First-principles data

intermetallic Ca5Bi3 in P6_3/mcm was studied in r2SCAN+rVV10, where its net spin moment (with spin-orbit coupling) equals 0.87 μB per formula unit.

Within r2SCAN meta-GGA, intermetallic Sr2IrZn3Sn4 in P-4m2 is found to have a width of hyperbolic range of 0.00 eV and a mean interband ε2 from 800 to 2500 nm of 30.

LaCoRuSi2 in I-4m2 was studied in r2SCAN meta-GGA, where its elastic constant (C11) equals 264 GPa, its elastic constant (C12) equals 101 GPa, its elastic constant (C13) equals 77.1 GPa, its elastic constant (C33) equals 139 GPa, its elastic constant (C44) equals 93.6 GPa and its elastic constant (C66) equals 112 GPa.

Within r2SCAN meta-GGA, LaCoN3 in P-1 is found to have a bulk over shear modulus of 1.96, a longitudinal sound speed of 4.60 km/s, a transverse sound speed of 2.53 km/s, a mean sound speed of 2.82 km/s, a Debye temperature of 352 K and a minimum lattice thermal conductivity of 0.94 W/(m K).

Within r2SCAN+U+rVV10, NaTl2MoCl6 in R-3m is found to have a volume of 27 Å³/atom.

Within r2SCAN meta-GGA, Ag2NbO2(PO4) in C2/m is found to have a volume of 13 Å³/atom.

copper chromium telluride (CuCrTe4) in C2/m was studied in r2SCAN+rVV10, where its calculated band gap with spin-orbit coupling equals 0.00 eV.

Within r2SCAN meta-GGA, AgZnF5 in P-1 is found to have an electrons per atom (filled shells, Ag 4d) of 8.9, a band centre from the valence band top (filled shells, Ag 4d) of -3.42 eV, an electrons per atom (filled shells, Zn 3d) of 9.9, a band centre from the valence band top (filled shells, Zn 3d) of -3.94 eV, an electrons per atom (filled shells, F 2p) of 5.6 and a band centre from the valence band top (filled shells, F 2p) of -2.99 eV.